Calculated properties

- low quartz (SiO2), complex of an interstitial hydrogen atom and interstitial oxygen, charge 0, C1 symmetry, atom: the defect's H, with 1 O as neighbours: r2SCAN distance H···O (to the nearest acceptor that the O-H faces) 1.9 Å, distance O···O (to the nearest acceptor that the O-H faces) 2.84 Å, angle O-H···O (to the nearest acceptor that the O-H faces) 160 degrees
- InGaZnO4 (P2/m, monoclinic), complex of a nitrogen-for-oxygen substitution and an interstitial hydrogen atom, Ga and Zn ordered in rows, charge 0, Cs symmetry, atom: the defect's H, with 1 N as neighbours: r2SCAN distance H···O (to the nearest acceptor that the N-H faces) 2.05 Å, distance N···O (to the nearest acceptor that the N-H faces) 2.83 Å, angle N-H···O (to the nearest acceptor that the N-H faces) 132 degrees
- monoclinic ZrO2, complex of a nitrogen-for-oxygen substitution and an interstitial hydrogen atom, q = +2, 3-coordinate O site, point group C1: r2SCAN distance H···O (to the nearest acceptor that the defect's H faces) 2.148 Å, bond length N-H (at the defect) 1.021 Å, net spin moment 0 μB
- ordered Hf0.5Zr0.5O2 (Pc, monoclinic), complex of a gallium-for-hafnium substitution and an interstitial hydrogen atom, polar orthorhombic phase, Hf and Zr in alternate (001) planes, charge 0, C1 symmetry, atom: the defect's H, with 1 O, 1 Zr and 1 Hf as neighbours: r2SCAN distance H···O (to the nearest acceptor that the O-H faces) 1.86 Å, distance O···O (to the nearest acceptor that the O-H faces) 2.75 Å, angle O-H···O (to the nearest acceptor that the O-H faces) 150 degrees